Computed values

DFT-LDA gives trigonal tellurium (-3% biaxial strain in the (0001) plane) a min. optical phonon freq. at Γ (imag. as negative) of 75.37 cm^-1.
PET-MAD-S 1.6 (machine-learned potential) gives monoclinic Ta₃VO₁₀ in Pm, No. 6 a min. optical phonon freq. at Γ (imag. as negative) of -160.5 cm^-1.
MACE-MPA-0 (machine-learned potential) predicts that Rb3As5O9 in P31m has a min. optical phonon freq. at Γ (imag. as negative) of 13.44 cm^-1.
DFT-LDA gives Hg2ClI in I4mm (+1% uniaxial strain along [110]) a min. optical phonon freq. at Γ (imag. as negative) of 23.70 cm^-1.
PET-OMAD-S (machine-learned potential) predicts that hexagonal HfMoN₂ in P6̄m2, No. 187 has a min. optical phonon freq. at Γ (imag. as negative) of 122.2 cm^-1.
rVV10 predicts that hexagonal AlBNSb in P6̄m2, No. 187 (remark: doubtful: it relaxed to a cell whose proportions differ from the given one's by over 8%) has a min. optical phonon freq. at Γ (imag. as negative) of -217.3 cm^-1.
EAM (force field) predicts that rhombohedral CoPtNi₂ in R3̄m, No. 166 has a min. optical phonon freq. at Γ (imag. as negative) of 65.89 cm^-1.
MACE-MPA-0+D3(BJ) (machine-learned potential) gives rutile tin dioxide in P4₂/mnm, No. 136 (at 12 GPa) a min. optical phonon freq. at Γ (imag. as negative) of -34.42 cm^-1.
DFT-LDA gives Mg2ZnO3 in P-3m1 (+2% biaxial strain in the (0001) plane) a min. optical phonon freq. at Γ (imag. as negative) of 140.0 cm^-1.
MACE-MPA-0 (machine-learned potential) predicts that tetragonal LaHf₂TaO₈ in I4̄, No. 82 has a min. optical phonon freq. at Γ (imag. as negative) of 52.32 cm^-1.
GFN1-xTB (tight binding) predicts that monoclinic WZrS₂Se₂ in Pm, No. 6 (remark: doubtful: it relaxed to a cell whose proportions differ from the given one's by over 8%) has a min. optical phonon freq. at Γ (imag. as negative) of 18.90 cm^-1.
rigid-ion Morse (force field) predicts that orthorhombic SnGeO₄ in Cmmm, No. 65 (+2.4% uniaxial strain along [010], other dimensions held) has a min. optical phonon freq. at Γ (imag. as negative) of 149.3 cm^-1.
PET-OMat-S (machine-learned potential) gives Nb3W4 in Cm a min. optical phonon freq. at Γ (imag. as negative) of 88.36 cm^-1.
DFT-LDA gives L10 NiFe a min. optical phonon freq. at Γ (imag. as negative) of 215.6 cm^-1.
MACE-MPA-0 (machine-learned potential) gives rhombohedral Co₄GeSi₃ in R3, No. 146 (+1.5% uniaxial strain along [0001]) a min. optical phonon freq. at Γ (imag. as negative) of 158.5 cm^-1.
PBEsol+D3 predicts that trigonal Se in P3221 (+1.6% biaxial strain in the (0001) plane) has a min. optical phonon freq. at Γ (imag. as negative) of 135.1 cm^-1.
EAM (force field) predicts that TiTaCo3Al3 in Pmm2 (remark: doubtful: it relaxed to a cell whose proportions differ from the given one's by over 8%) has a min. optical phonon freq. at Γ (imag. as negative) of 87.98 cm^-1.
MACE-MPA-0 (machine-learned potential) gives rhombohedral RuCu in R3̄m, No. 166 a min. optical phonon freq. at Γ (imag. as negative) of 120.3 cm^-1.
MACE-MPA-0 (machine-learned potential) gives rhombohedral Zn₂STe in R3m, No. 160 (+1.5% uniaxial strain along [0001]) a min. optical phonon freq. at Γ (imag. as negative) of 52.43 cm^-1.
SevenNet-0 (machine-learned potential) gives tetragonal KLaRu₂O₆ in P4/mmm, No. 123 a min. optical phonon freq. at Γ (imag. as negative) of 67.75 cm^-1.
DFT (PBEsol) predicts that tetragonal Na₂MgZnAs₂ in P4̄m2, No. 115 (+1% biaxial strain in the (001) plane) has a min. optical phonon freq. at Γ (imag. as negative) of 96.78 cm^-1.
PET-OMat-S (machine-learned potential) predicts that trigonal Ga₃NPAs in P3m1, No. 156 has a min. optical phonon freq. at Γ (imag. as negative) of 56.86 cm^-1.
MACE-MPA-0 (machine-learned potential) predicts that Sn2GeSiO8 in Pmmm has a min. optical phonon freq. at Γ (imag. as negative) of -46.84 cm^-1.
DFT (PBEsol) gives tetragonal sodium gallium hydride in P4₂/nmc, No. 137 a min. optical phonon freq. at Γ (imag. as negative) of -304.3 cm^-1.
DFT (PBEsol) gives a free-standing 2D crystal of arsenic telluride (+0.75% uniaxial strain along a shortest lattice vector) a min. optical phonon freq. at Γ (imag. as negative) of 37.32 cm^-1.
DFT (r2SCAN) gives trigonal Ga₃As₂Sb in P3m1, No. 156 a min. optical phonon freq. at Γ (imag. as negative) of 48.21 cm^-1.
PET-OMAD-S+D3(BJ) (machine-learned potential) gives wurtzite beryllium telluride in P6₃mc, No. 186 a min. optical phonon freq. at Γ (imag. as negative) of 65.15 cm^-1.
DFT-LDA gives tetragonal Pb₂SSe in P4/nmm, No. 129 a min. optical phonon freq. at Γ (imag. as negative) of 17.06 cm^-1.
DFT-LDA gives rock-salt yttrium monoselenide (-2.4% biaxial strain in the (001) plane) a min. optical phonon freq. at Γ (imag. as negative) of 211.6 cm^-1.
DFT (PBE) gives tetragonal Ca₄Al₂TaNbO₁₂ in I4/mmm, No. 139 a min. optical phonon freq. at Γ (imag. as negative) of -214.9 cm^-1.
MACE-MPA-0 (machine-learned potential) predicts that LaMgBiSb in P4/nmm has a min. optical phonon freq. at Γ (imag. as negative) of 50.19 cm^-1.
MACE-MPA-0 (machine-learned potential) predicts that Ge2Sb2SeTe4 in Cm has a min. optical phonon freq. at Γ (imag. as negative) of -105.9 cm^-1.